Simulation summary

Ru/o-Hf$_{0.5}$Zr$_{0.5}$O$_{2}$/Ru stack in short circuit ((111)-oriented Pca2_1 film, (0001)-oriented metal), 6 cation planes thick, ordered alloy, hcp Ru strained to fit the film, abrupt single-domain model, polarization counted from cubic fluorite, with Ta in place of the metal of the electrode's first plane at its top interface, polarized toward the top interface, at the interface that the polarization points away from by r²SCAN+rVV10 (remark: not checked against measurements; the film became distorted at an interface) -> Hf(film)–Ru(electrode) contacts per unit interface area 15.5 per nm², shortest Hf(film)–Ru(electrode) distance 2.98 Å, average Hf–Ru contact length (Hf in the film, Ru in the electrode) 3.41 Å